First-principles data

Calculations on Ga substituting for Pb in CsAgPbF6 (space group P312) (25% Ga) with DD-r2SCANH yield a calculated E_gap (HOMO-LUMO) of 2.137 eV, a total spin moment ms of the cell of 1 Bohr magnetons and a highest spin moment of any atom of 0.728 Bohr magnetons.

Calculations on F substituting for O (site 2 of 2) in Ca3RuO6 (space group R-3) (1 in 24) with HSE06 yield a calculated E_gap (HOMO-LUMO) of 1.134 eV, a total spin moment ms of the cell of 9 Bohr magnetons and a highest spin moment of any atom of 1.699 Bohr magnetons.

Calculations on AgH2SO5 (space group P-1, triclinic) with SCAN+rVV10 yield a calculated E_gap (HOMO-LUMO) of 0.000 eV.

With HSE06, we obtain for Al at the B position in SrCu2B2O6 (space group I4/mcm, tetragonal) (sublattice concentration 1/8) (remark: not the ground state; doubtful: two programs disagree under PBEsol) a calculated E_gap (HOMO-LUMO) of 3.320 eV and a total spin moment ms of the cell of 8 Bohr magnetons.

Calculations on V2O3F3 (space group P1, triclinic) with HSE06 yield a calculated E_gap (HOMO-LUMO) of 3.169 eV and a highest spin moment of any atom of 0.777 Bohr magnetons.

Calculations on Sn7Si9 (space group Cm) with HSE06 yield a calculated E_gap (HOMO-LUMO) of 0.000 eV.

With HSE06+D3(BJ), we obtain for In substituting for Te (3-fold site) in beta-As2Te3 (space group R-3m) (1 in 21) a calculated E_gap (HOMO-LUMO) of 0.000 eV and a calculated largest energy gap near the Fermi level of 0.377 eV. As measured, undoped As2Te3 (monoclinic, C2/m) has a band gap of 1.0 eV (0 K).

Calculations on W at the Sn position in rock-salt SnSe (sublattice concentration 1/16) with HSE06 (remark: doubtful: the moment doesn't fit the electron count, so bands are partly filled on this k-mesh) yield a calculated E_gap (HOMO-LUMO) of 0.000 eV, a total spin moment ms of the cell of 3 Bohr magnetons and a highest spin moment of any atom of 2.173 Bohr magnetons.

With SOGGA, we obtain for AgIn3P2Te2 (space group P-4m2) a calculated E_gap (HOMO-LUMO) of 0.000 eV.

With HSE06, we obtain for Au at the Mo position in C40 MoSi2 (sublattice concentration 1/9) a calculated E_gap (HOMO-LUMO) of 0.000 eV.

With HSE06, we obtain for a neutral C interstitial in IrRh5S8 (space group I-4m2) (28-atom cell) a calculated E_gap (HOMO-LUMO) of 0.000 eV.

With HSE06, we obtain for Cr at the Mo position in MoWS2Te2 (space group P-6m2, hexagonal) (sublattice concentration 1/4) a calculated E_gap (HOMO-LUMO) of 0.140 eV.